{"formula": "W on an Al site at the Al-terminated θ-CuAl2(001)/Ta-terminated WC-type TaN(0001) coincidence interface", "case": "A = 1.08 nm² per solute, coincidence lattice of 3:15 surface meshes, azimuthal rotation 15°, TaN strained by 0.1% and -3.7%", "xc": "PBEsol", "remark": "not checked against measurements; an idealized interface, with no sites tried inside the TaN", "solute binding energy at the most stable site relative to a substitutional site in bulk CuAl2, negative if bound [eV]": -0.85}
{"formula": "In substituting for Al at the (211) twin boundary in θ-CuAl2", "case": "substituting on the most compressed Al site, one solute atom per 0.74 nm²", "xc": "r²SCAN", "remark": "not checked against measurements", "segregation energy from substitutional solution in the CuAl2 bulk (negative when the solute is bound) [eV]": 0.09}
{"formula": "P substituting for Cu at the coincidence interface of Al-terminated θ-CuAl2(001) with Ti(0001)", "case": "one solute per 1.08 nm² of interface, lattice-matched at 3:15 surface cells with a 15° twist, mismatch strain of 0.1% and -3.6% taken up by Ti", "xc": "RPBE", "remark": "not checked against measurements; an idealized interface, with no sites tried inside the Ti; the partner has distorted; the interface was relaxed in a higher electronic state; the solute relaxes over 1 Å off that site", "solute binding energy at the most stable site relative to a substitutional site in bulk CuAl2, negative if bound [eV]": -1.76}